Simulation summary

| Crystal | Space group | System | Method | Remark | Result |
|---|---|---|---|---|---|
| CaSrBa₂O₄ | No. 123 | - | HSE06 | - | electron effective mass 0.51 m_e |
| BaCaPt2Ga2 | P-3m1 | (11-20) surface, 6.6 Å film | HSE06 | doubtful: it includes the strain energy of another functional's geometry | surface energy 0.9 J/m2 |
| VWS₂Se₂ | No. 156 | - | HSE06+D3(BJ) | - | density of states within about 0.4 eV of the Fermi level 0.072 states/eV per atom; spin polarisation near the Fermi level 33.94 %; largest spin moment on one atom 1.141 μB |
| NbTa₂N₃ | No. 174 | Zr_{Ta} defect (3-fold site), 1/12 substitution | PBEsol | - | density of states within about 0.4 eV of the Fermi level 0.097 states/eV per atom |
| Cd₃S₂Te | No. 186 | neutral Cd_{Te} defect, supercell of 48 atoms | WC | - | largest spin moment on one atom 0.000 μB |
| PtU | No. 166 | - | PBEsol | - | density of states within about 0.2 eV of the Fermi level 2.381 states/eV per atom; mean Fermi velocity 2.067 10⁵ m/s; largest spin moment on one atom 0.000 μB |
| Nb₂ScO₆(001) slab | No. 14 | 5.7 Å thick layer | PBEsol | - | calculated band gap 0.0 eV |
| FeIr2Ni8 | C2/m | (001) surface, 10.9 Å film | HSE06 | - | calculated band gap 0.0 eV |